Simulation summary

According to r²SCAN, a CoNdGe3(001) slab [#107] (terminated by 2 Ge over Co and, on the other side, terminated by Ge over Nd) has a mean surface excess energy per unit area of 1.41 J/m² and a directionally averaged mean tensile surface stress f of 1.1 N/m.

According to r²SCAN, a Zn12Sc(101) slab [#139] (terminated by a half-occupied layer of Zn over Zn and 4 Zn and, on the other side, terminated by a half-occupied layer of Zn over ScZn4) has a mean surface excess energy per unit area of 1.07 J/m² and a directionally averaged mean tensile surface stress f of 1.1 N/m.

At the r²SCAN level, a Mo3Ta3N4(100) slab [#99] (terminated by TaMo2N2 over Ta2MoN2 and, on the other side, terminated by Ta2MoN2 over TaMo2N2) shows a mean surface excess energy per unit area of 3.25 J/m² and a directionally averaged mean tensile surface stress f of 2.5 N/m.

At the r²SCAN level, an InLa3O3(001) slab [#12] (terminated by La over O and, on the other side, terminated by O over La) shows a mean surface excess energy per unit area of 0.92 J/m² and a directionally averaged mean tensile surface stress f of -0.3 N/m.

At the r²SCAN+rVV10 level, a La5BaTe8(110) slab [#82] (terminated by Ba over Te and, on the other side, terminated by Te over La) shows a mean surface excess energy per unit area of 0.70 J/m² and a directionally averaged mean tensile surface stress f of 0.4 N/m.

According to r²SCAN+rVV10, the (01-12) surface of Y8SiTe4Se3 [R-3m] (ending in 2 Y over Te2Se2 and, on the other side, ending in 2 Y over SiTe2Se) has a mean surface excess energy per unit area of 0.75 J/m² and a directionally averaged mean tensile surface stress f of 1.4 N/m.

At the r²SCAN+rVV10 level, the (10-1) surface of BaSrCa2Te4 [P2/m] (ending in Te over SrCa and, on the other side, ending in BaCaTe2 over Te) shows a mean surface excess energy per unit area of 0.42 J/m² and a directionally averaged mean tensile surface stress f of 0.7 N/m.

According to r²SCAN, an Al3AuLa(101) slab [#107] (terminated by La over Al and, on the other side, terminated by Al over Al and Au) has a mean surface excess energy per unit area of 1.43 J/m² and a directionally averaged mean tensile surface stress f of 1.3 N/m.

At the r²SCAN level, the (001) surface of BaAl4 [I4/mmm] (ending in Ba over Al and, on the other side, ending in Al over 2 Al) shows a mean surface excess energy per unit area of 1.07 J/m² and a directionally averaged mean tensile surface stress f of 0.5 N/m.

At the r²SCAN+rVV10 level, a Ba3P2(332) slab [#206] (terminated by Ba over Ba, a half-occupied layer of P, Ba2P2, Ba3P2 (out of Ba5P2) and Ba and, on the other side, terminated by 2 Ba (out of Ba5P2) over Ba, a half-occupied layer of P, Ba, 2 P and Ba) shows a mean surface excess energy per unit area of 0.52 J/m², an occupied surface-state energy relative to the VBM of 0.31 eV, an E_CBM − ESS (lowest unoccupied surface state) of 0.34 eV and a directionally averaged mean tensile surface stress f of 0.4 N/m.

At the r²SCAN level, the (011) surface of La3Mg2Au3Sn [Amm2] (ending in La over Au) shows a mean surface excess energy per unit area of 1.03 J/m² and a directionally averaged mean tensile surface stress f of 0.6 N/m.

At the r²SCAN level, a Ga27As26N(10-1) slab [#1] (terminated by Ga8As9 over Ga) shows a mean surface excess energy per unit area of 0.70 J/m² and a directionally averaged mean tensile surface stress f of 0.7 N/m.

At the r²SCAN level, the (100) surface of NdRh3C [Pm-3m] (ending in NdRh over Rh2C and, on the other side, ending in Rh2C over NdRh) shows a mean surface excess energy per unit area of 1.71 J/m² and a directionally averaged mean tensile surface stress f of 3.7 N/m.

At the r²SCAN+rVV10 level, an In7S10(11-20) slab [#155] (terminated by 2 S over 2 In and, on the other side, terminated by S over 2 S) shows a mean surface excess energy per unit area of 0.35 J/m² and a directionally averaged mean tensile surface stress f of 0.2 N/m.

According to r²SCAN, a Ga12PtTb4(111) slab [#229] (terminated by Pt over 3 Ga and, on the other side, terminated by 3 Ga over Tb4Ga6) has a mean surface excess energy per unit area of 1.19 J/m² and a directionally averaged mean tensile surface stress f of 2.1 N/m.

According to r²SCAN, an Al2Cu2Se3S(001) slab [#5] (terminated by Se over Al and, on the other side, terminated by Cu over Se) has a mean surface excess energy per unit area of 0.51 J/m² and a directionally averaged mean tensile surface stress f of 0.0 N/m.